DFT results

r²SCAN+rVV10 predicts that Sn2MgPbCl8 in P2/m has an EFG V_zz (Sn) of -1.37 ×10²¹ V/m² and a quadrupole asymmetry parameter for tin of 0.96.